Formula & Functional & Remark & N-H bond length in the transition state (breaking bond) [Å] & d_TS(H-O), forming bond [Å] & Transition-state imaginary-mode wavenumber with immobile slab atoms, sign dropped [1/cm] & net QTAIM charge on the adsorbate in the transition state [e] & Change in forward activation energy on including zero-point energy [eV] \\
\hline
conversion of adsorbed N₂H₄ and adsorbed oxygen into adsorbed NH₂NH and adsorbed OH on Mo(321) & rev-vdW-DF2 & the barrier may be too low, as DFT didn't follow the whole path & 1.44 & 1.13 & 578 & -1.08 & -0.12 \\